DFT results

We ran DFT-r2SCAN on Ni3Sb (space group I4/mmm, #139) and found that its ρ is 9.81 g/cc, its cohesive energy per atom is 4.20 eV per atom and its DOS at E_F is 0.355 per eV per atom.
In experiments on Tl2O (rhombohedral, R-3m), the density is 10.36 g/cm³. We ran rev-vdW-DF2 on thallium(I) oxide (space group P-3m1, #164) and found that its ρ is 9.92 g/cc and its energy relative to competing phases is -85 meV per atom.